Calculated properties

CsBrF6 (space group R-3m) was studied in DFT-LDA, where its ΔH_f equals -2.00 eV/atom.
Within rVV10, Hf₄S₂Se₅Te (space group P3m1, no. 156) is found to have a ΔH_f of -1.31 eV/atom.
Within r2SCAN meta-GGA, La₂CoGe (space group R3m, no. 160) is found to have a ΔH_f of -0.42 eV/atom.
Sc₄HfTiIr₆ (space group C2/m, no. 12) was studied in r2SCAN+SOC (remark: doubtful: it includes the strain energy of another functional's geometry), where its ΔH_f equals -1.05 eV/atom.